| Formula | Symmetry | System | Theory | Calculated band gap [eV] |
|---|---|---|---|---|
| MgHgTe2 | P-4m2 | +1% biaxial strain in the (001) plane | B3LYP+SOC | 1.20 |